Within optB88-vdW, Hf<sub>3</sub>Zr<sub>3</sub>C<sub>2</sub>N<sub>4</sub> (Pm) is found to have a mean density of states in a window of roughly ±0.4 eV centred on E<sub>F</sub> of 0.271 states/eV per atom.
Within PBEsol, ordered Hf<sub>0.25</sub>Zr<sub>0.75</sub>C (Cmmm) is found to have a mean density of states in a window of roughly ±0.4 eV centred on E<sub>F</sub> of 0.163 states/eV per atom.
Within optB88-vdW, a substitutional bismuth impurity at the tellurium site (Bi<sub>Te</sub>) (site 1 of 3) in ordered PtSe<sub>1.25</sub>Te<sub>0.75</sub> (P3m1) (1 in every 9 substituted) is found to have a mean density of states in a window of roughly ±0.4 eV centred on E<sub>F</sub> of 0.338 states/eV per atom.
Within revTPSS, a neutral silicon monovacancy (V<sub>Si</sub>) (8-fold site) in C49 TiSi<sub>2</sub> (Cmcm) (supercell of 30 atoms) is found to have a mean density of states in a window of roughly ±0.4 eV centred on E<sub>F</sub> of 0.330 states/eV per atom.